DFT results

the study of a defect (r2SCAN, against HSE06's band edges) gives Cr_Al in monoclinic YAl7N8 [Cm, #8] a defect formation energy E_f (E_F at midgap, most favorable chemical potentials) of 1.22 eV. the study of a defect (r2SCAN+rVV10, against HSE06's band edges, with one trapped carrier's self-interaction removed) predicts that P on S's site in Na2ZrS3 [C2/m] has a defect formation energy E_f (E_F at midgap, most favorable chemical potentials) of 1.32 eV. the study of a defect (r2SCAN, against HSE06's band edges) gives Se_Sn in orthorhombic Ba4Sn3O10 [Cmce, #64] a defect formation energy E_f (E_F at midgap, most favorable chemical potentials) of 1.17 eV. the study of a defect (r2SCAN, against HSE06's band edges) predicts that Se_i in beta-NaFeO2-type ZnGeN2 has a defect formation energy E_f (E_F at midgap, most favorable chemical potentials) of 8.61 eV and an interstitial formation energy at mid-gap (elemental reference) of 6.91 eV. the study of a defect (r2SCAN, against HSE06's band edges, with one trapped carrier's self-interaction removed) predicts that Ga_Ta in orthorhombic K4BaTa6Si4O26 [Amm2, #38] has a defect formation energy E_f (E_F at midgap, most favorable chemical potentials) of 1.41 eV. the study of a defect (r2SCAN, against HSE06's band edges) predicts that P on S's site in AgGa5S8 [F-43m] has a defect formation energy E_f (E_F at midgap, most favorable chemical potentials) of 1.08 eV. the study of a defect (r2SCAN+rVV10, against HSE06's band edges) predicts that H_i in orthorhombic In4Te3 [Pnnm, #58] has a defect formation energy E_f (E_F at midgap, most favorable chemical potentials) of 1.17 eV. the study of a defect (r2SCAN, against HSE06's band edges) predicts that Cr on Si's site in alpha-Si3N4 [P31c] has a defect formation energy E_f (E_F at midgap, most favorable chemical potentials) of 1.66 eV.